Calculated properties

crystal  symmetry  functional  remark  result
Pd8Bi2As  P4/mmm  r2SCAN  -  elastic stiffness C11 183 GPa; elastic stiffness C12 124 GPa; elastic stiffness C13 120 GPa; elastic stiffness C33 181 GPa; elastic stiffness C44 30.8 GPa; elastic stiffness C66 15.4 GPa
La4NbN5  I4  r2SCAN  -  elastic stiffness C16 1.6 GPa
TiPtZn2  F-43m  r2SCAN  -  elastic stiffness C11 168 GPa; elastic stiffness C12 159 GPa; elastic stiffness C44 90.0 GPa
GaSi3C3N  Pm  r2SCAN  -  elastic stiffness C44 180 GPa; elastic stiffness C55 146 GPa; elastic stiffness C66 146 GPa; elastic stiffness C15 2.1 GPa; elastic stiffness C25 -2.0 GPa; elastic stiffness C35 4.0 GPa
Ru2In2Ga  P4/mbm  r2SCAN  -  elastic stiffness C11 224 GPa; elastic stiffness C12 141 GPa; elastic stiffness C13 107 GPa; elastic stiffness C33 213 GPa; elastic stiffness C44 70.7 GPa; elastic stiffness C66 76.1 GPa
Ca3RhZn  Pmmn  r2SCAN  -  elastic stiffness C44 2.4 GPa; elastic stiffness C55 25.0 GPa; elastic stiffness C66 30.0 GPa
Ca2PtSn2  C2/m  r2SCAN  -  elastic stiffness C11 103 GPa; elastic stiffness C12 34.2 GPa; elastic stiffness C13 42.4 GPa; elastic stiffness C22 113 GPa; elastic stiffness C23 48.5 GPa; elastic stiffness C33 96.9 GPa
Zr2Nb3Ru  P63/mmc  r2SCAN  -  elastic stiffness C11 241 GPa; elastic stiffness C12 112 GPa; elastic stiffness C13 128 GPa; elastic stiffness C33 262 GPa; elastic stiffness C44 48.4 GPa
ZrRh4Al5  P4/mmm  r2SCAN  -  elastic stiffness C11 316 GPa; elastic stiffness C12 111 GPa; elastic stiffness C13 130 GPa; elastic stiffness C33 249 GPa; elastic stiffness C44 121 GPa; elastic stiffness C66 101 GPa
Sc2PtCuGa4  Amm2  r2SCAN  -  elastic stiffness C44 52.9 GPa; elastic stiffness C55 78.3 GPa; elastic stiffness C66 97.1 GPa
Cu(OH)F  P21/c  r²SCAN+rVV10  -  elastic stiffness C46 -13.4 GPa
Sr4Pd3P  Pmm2  r2SCAN  -  elastic stiffness C44 22.6 GPa; elastic stiffness C55 23.4 GPa; elastic stiffness C66 20.0 GPa
Sr2LuRuO6  P21/c  r2SCAN  -  elastic stiffness C44 74.9 GPa; elastic stiffness C55 69.8 GPa; elastic stiffness C66 96.9 GPa; elastic stiffness C15 -3.2 GPa; elastic stiffness C25 0.7 GPa; elastic stiffness C35 0.8 GPa
C11H17N5S2  P-1  r²SCAN+rVV10  -  elastic stiffness C11 18.3 GPa; elastic stiffness C12 8.6 GPa; elastic stiffness C13 9.8 GPa; elastic stiffness C22 24.4 GPa; elastic stiffness C23 9.6 GPa; elastic stiffness C33 15.6 GPa
BaAg2SnTeS3  P1  r²SCAN+rVV10  -  elastic stiffness C11 47.6 GPa; elastic stiffness C12 25.7 GPa; elastic stiffness C13 20.8 GPa; elastic stiffness C22 46.6 GPa; elastic stiffness C23 27.6 GPa; elastic stiffness C33 61.1 GPa
La3IrS2  Immm  r²SCAN+rVV10  -  elastic stiffness C11 132 GPa; elastic stiffness C12 47.6 GPa; elastic stiffness C13 65.2 GPa; elastic stiffness C22 116 GPa; elastic stiffness C23 56.4 GPa; elastic stiffness C33 120 GPa
NiRh2O4  I41/amd  r²SCAN+U  elastically unstable  elastic stiffness C11 254 GPa; elastic stiffness C12 142 GPa; elastic stiffness C13 191 GPa; elastic stiffness C33 233 GPa; elastic stiffness C44 52.9 GPa; elastic stiffness C66 -4.5 GPa
Nb5Si4  P63/mcm  r2SCAN  -  elastic stiffness C11 329 GPa; elastic stiffness C12 143 GPa; elastic stiffness C13 117 GPa; elastic stiffness C33 343 GPa; elastic stiffness C44 109 GPa
Y3FeSe  P21/m  r2SCAN  -  elastic stiffness C11 79.3 GPa; elastic stiffness C12 46.5 GPa; elastic stiffness C13 32.1 GPa; elastic stiffness C22 117 GPa; elastic stiffness C23 28.7 GPa; elastic stiffness C33 101 GPa
La5Zn4In  P4/mmm  r2SCAN  -  elastic stiffness C11 68.7 GPa; elastic stiffness C12 39.1 GPa; elastic stiffness C13 40.1 GPa; elastic stiffness C33 67.1 GPa; elastic stiffness C44 34.5 GPa; elastic stiffness C66 36.6 GPa
BaMgAuGa2  Imm2  r2SCAN  -  elastic stiffness C44 34.0 GPa; elastic stiffness C55 34.2 GPa; elastic stiffness C66 22.0 GPa
PdSnTe4  P2/m  r²SCAN+rVV10  -  elastic stiffness C11 56.7 GPa; elastic stiffness C12 39.8 GPa; elastic stiffness C13 49.7 GPa; elastic stiffness C22 108 GPa; elastic stiffness C23 37.8 GPa; elastic stiffness C33 103 GPa
ThRh  Cmcm  r2SCAN  -  elastic stiffness C11 198 GPa; elastic stiffness C12 77.9 GPa; elastic stiffness C13 129 GPa; elastic stiffness C22 130 GPa; elastic stiffness C23 99.4 GPa; elastic stiffness C33 174 GPa
L12 PdCu3  -  r2SCAN  -  elastic stiffness C11 206 GPa; elastic stiffness C12 150 GPa; elastic stiffness C44 78.8 GPa